First-principles data

According to PBEsol on r2SCAN+rVV10 geometries, Ge-substituted perovskite BaTiO3 (1 Ge on Ti sites per 8 formula units) (stress-free, space group R3m, pseudocubic axes a ≤ b ≤ c) (remark: not checked against measurements) has an avg. Ge Born effective charge (BEC, aa component) of 5.41 e, an average Born dynamical charge of Ge along b of 5.41 e, a mean cc component of the Born effective charge tensor of Ge of 5.41 e, an avg. O Born effective charge (BEC, aa component) of -3.00 e, an average Born dynamical charge of O along b of -3.00 e and a mean cc component of the Born effective charge tensor of O of -3.00 e.